Computed values

## In atom inserted into amorphous Y2O3, +1 charge state, average over supercells
DD-PBE0 on r2SCAN geometries results
remark: not checked against measurements; a learned potential made the glass
migration barrier over 10 Å from the lowest-energy site: 3.89 eV

## P21/c ZrO2 co-doped with 3.12% Sc on the cation sublattice and 1.56% H on the anion sublattice, unstressed, disorder represented by a single Zr31ScO63H quasirandom cell
r2SCAN+rVV10 results
mean static dielectric constant at fixed strain: 19.4
smallest principal value of εr^S (static): 16.0
intermediate principal static dielectric constant at constant strain: 20.4
maximum principal static dielectric constant, strain-clamped: 21.9

## TiO2-terminated tetragonal SrTiO3 (001), originally clean, after adsorbing 0.8 HF per square nanometre, surface unit cell of 1.21 nm²
r2SCAN+rVV10 results
pre-modification mean Bader charge of surface O that becomes bonded to 1 added H: -1.25 e
average Bader charge on surface O atoms with 1 added H, after surface modification: -1.30 e
mean length of the intact back bonds to Sr, Ti before the modification (surface O bonded to 1 H of the added atoms): 2.309 Å
mean length of the intact back bonds to Sr, Ti after the modification (surface O bonded to 1 H of the added atoms): 2.610 Å

## diamond-cubic Ge [Fd-3m], Bi on Ge's site next to C on Ge's site, net spin 1 μB at charge 0 and 0 μB at charge -1
r²SCAN results
remark: one charge would lose its carrier to a band; such values missed their lab check
Franck–Condon energy EFC in final charge state 0, from the ground-state geometry of initial charge state -1: 0.08 eV
electron–phonon coupling strength (Huang–Rhys factor) in charge state 0, from the geometry of charge state -1: 5.2
ħω_eff, charge state q = 0, along the 0/-1 configuration coordinate: 15 meV
ħω_eff, charge state q = -1, along the 0/-1 configuration coordinate: 12 meV
free-to-bound emission linewidth at 0 K (hole capture in charge state -1): 0.10 eV

## bare rutile SnO2(110), ordered monolayer of the thiol C12H23F3S (R-SH → RS* + H*, R = 12,12,12-trifluorododecyl, H* on a surface anion), 2.33 molecules per nm², 1 per cell
optB88-vdW on rev-vdW-DF2 geometries results
remark: this kind of calculation missed its lab check; sensitive to the slab's thickness; such changes were mostly too negative
work function shift ΔΦ on coating (vacuum-level step, excluding band bending): -0.90 eV

## gas-phase protolysis MgCp2 + HCl → MgCpCl + CpH
transition-state theory with Eckart tunneling on ωB97M-V//ωB97X-D3(BJ) results
remark: this method missed its lab check on rates; a lower saddle may exist
log₁₀[k∞(100 °C)/(cm³ molec⁻¹ s⁻¹)]: -15.6
log₁₀[k∞(200 °C)/(cm³ molec⁻¹ s⁻¹)]: -14.9
log₁₀[k∞(300 °C)/(cm³ molec⁻¹ s⁻¹)]: -14.4
log₁₀[k∞(400 °C)/(cm³ molec⁻¹ s⁻¹)]: -14.0

## α-phase Al2O3(1-102), bare, recoil ejection of O from the surface, oxygen at a depth of 0.92 Å from the slab's highest atom, attached through 4 O–Al bonds, recoiling perpendicularly outward, 0 K, 1.22 nm² cell
PBEsol on r2SCAN geometries results
remark: not checked against measurements
neutral O removal energy at frozen geometry: 10.10 eV

## amorphous In-Zn oxide (In:Zn = 2:1), In atom (bonded to 6 O; 2.95 Å from the defect) at interstitial H (charge -1; as a hydroxyl; nearest metals Zn at 2.4 Å, Zn at 2.5 Å, Zn at 2.5 Å, Zn at 2.6 Å and In at 3.0 Å)
LAK on r2SCAN geometries results
remark: such values missed their lab check, which had only other elements; a learned potential made the glass; it may ionize in a larger cell; metals trap two of the electrons, and in HSE06 such forms are almost never as stable as charge +1
¹¹⁵In nuclear quadrupole coupling constant (C_Q): -258 MHz

## amorphous In-Zn oxide (In:Zn = 5:1), O atom (neighbours In at 2.06 Å (which has 4 O), In at 2.13 Å (6 O), In at 2.13 Å (6 O), In at 2.46 Å (6 O)), defect-free, quenched sample 5, 1 eV broadening, energy scale calibrated to ZnO's measured peak
r2SCAN with half a core hole results
remark: not checked against measurements; a learned potential made the glass
σ_peak (O K-edge absorption, 1st of 2 peaks): 0.98 Mb
peak absorption cross section at the oxygen K edge (2nd peak out of 2): 1.05 Mb

## Ti [P63/mmc], Ir substituting for Ti at the I2 intrinsic stacking fault on (0001)
r²SCAN results
remark: this method probably overstates the magnetism
nearest-neighbour distance of Ir at the site closest to the fault plane: 2.773 angstrom
nearest-neighbor distance of Ir far from the fault: 2.758 angstrom
defect relaxation volume away from the fault, in the bulk-like region: -6.2 Å^3

## amorphous InGaO_x (In/Ga = 3/1), In atom (bonded to 6 O; 3.52 Å from the defect) at an O vacancy holding one H (charge +1; as H on metal; the missing O was bonded to 4 In; nearest metals In at 2.2 Å, In at 2.4 Å, In at 2.6 Å, In at 2.7 Å and Ga at 2.9 Å)
r²SCAN results
remark: not checked against measurements; a learned potential made the glass; without the cell's charged background, about 0.2 eV higher per unit of positive charge; with the core hole its sign may differ
initial-state In 1s core-level binding energy shift relative to the In average in the defect-free film: 0.09 eV
In 1s binding energy shift in the initial-state approximation, relative to the same atom without the defect: 0.06 eV

## Si(111) covered with hydrogen except at the reacting site, band of the antisymmetric Si-H stretch of SiH3 bonded to Si (4 modes per cell) at the reacting site after the step Si2H6(g) → SiH3* + SiH3* (at two neighbouring top atoms (bare Si and bare Si)), 1.2 nm² supercell
r2SCAN+rVV10 results
remark: not checked against measurements; the product may have lower forms
IIR per cell (E ⊥ surface): 1.3 km/mol

## Co(0001) surface carrying 6.3 adsorbed chlorine atoms per nm², with no termination before adsorption, surface unit cell of 0.63 nm²
rev-vdW-DF2//r2SCAN+rVV10 results
remark: r2SCAN+rVV10 missed its lab check on level shifts
vacuum level relative to the Fermi level: 5.29 eV
modification-induced work function change, ΔΦ: 0.06 eV

## unmodified anatase TiO2(101), reaction Ti(CH3COO)4* + 4 H* (on O) → Ti vacancy holding 4 H + Ti(CH3COO)4(g) at a top Ti atom (originally bonded to 5 O), surface unit cell of 1.55 nm²
ωB97M-V//r2SCAN+rVV10 results
remark: not checked against measurements; a state may be metastable; the last uptake includes an O atom's return to its site
energy required for desorption of the etch product: 3.95 eV

## zinc blende InSb, substitutional strontium impurity at the indium site
HSE results
remark: this method missed its lab check
most positive thermodynamically stable charge state: 0.00 e
lower end of the stable charge-state range: -1 e

## 2H-AlN, substitutional mercury impurity at the aluminum site, charge 0, spin 1/2, about C3v symmetry, nucleus: Al with 4 N at 1.89 to 1.92 Å, 7.17 Å from the atom with the most spin
r2SCAN on HSE06 geometries results
²⁷Al quadrupolar coupling constant: 2.62 MHz
N↑ − N↓ in the atom's Voronoi cell: 0.004 electrons